Simulation summary

infinite-layer SrCuO2; optB88-vdW; density of states within about 0.2 eV of the Fermi level 0.186 states/eV per atom; mean Fermi velocity 6.559 10⁵ m/s; shear modulus (Hill average) 68.00 GPa; Young's modulus (Hill average) 169.9 GPa; elastic constant C11 241.3 GPa; elastic constant C12 116.9 GPa
tetragonal WNb5Al2 (P-4m2, No. 115), lattice parameters set to WMo5Al2 values; HSE; density of states within about 0.2 eV of the Fermi level 0.844 states/eV per atom